First-principles data

* Ga2Al2SbAs3 (Fmm2): PBEsol+D3(BJ) (remark: doubtful: it includes the strain energy of another functional's geometry) enthalpy of mixing ΔH_mix from the P-4m2 end members GaAlAs2 and GaAlSb2 15.48 meV per atom